near-interface H interstitial at coherently strained Al$_{0.5}$Ga$_{0.5}$N on GaN(0001), 2.4 Å into the Al0.5Ga0.5N from interface 1, the Ga face, (0001), of GaN against Al0.5Ga0.5N, bonded to 1 N at charge +1, bonded to 1 Al + 2 Ga at charge -1 by HSE06 hybrid DFT (remark: one site in one model; one charge is only metastable; this method missed its lab check; includes rebonding) → vertical level above valence band of GaN (charge 0 to +1) -0.05 eV, relaxation energy after the vertical transition (charge 0 to +1) 3.61 eV, mass-weighted displacement ΔQ between the charge states (+1/0) 6.7 amu^½ Å
V_N near the Si$_{3}$N$_{4}$/GaN(1$\bar{1}$00) interface, 1.3 Å into the amorphous Si3N4 from interface 2, at a site bonded to 3 Si by HSE06 hybrid DFT (remark: one site in one model; one charge is only metastable; not converged with the cell's size; this method missed its lab check) → vertical level above valence band of GaN (charge 0 to +1) 2.80 eV, relaxation energy after the vertical transition (charge 0 to +1) 1.27 eV, mass-weighted displacement ΔQ between the charge states (+1/0) 2.6 amu^½ Å